Al2CPr2Ru2 (C2/m) by GGA-PBEsol => average distance from the Pr site to its 2 nearest neighbors 2.703 angstrom